Simulation summary

Compound; Symmetry; System; Functional; Density of states within about 0.4 eV of the Fermi level [states/eV per atom]; Spin polarisation near the Fermi level [%]; Net spin moment of the cell [μB]; Largest spin moment on one atom [μB]
Co2Rh; P3m1; Ni atom occupying a Rh lattice site (NiRh) (site 2 of 4), with 25% nickel; DFT (PBE); 1.088; -32.31; 16.04; 1.853